Simulation summary

| Compound | Symmetry | Theory | Shortest distance from Ni to another atom [Å] |
|---|---|---|---|
| FeNi3 | #10 | PBEsol | 2.413 |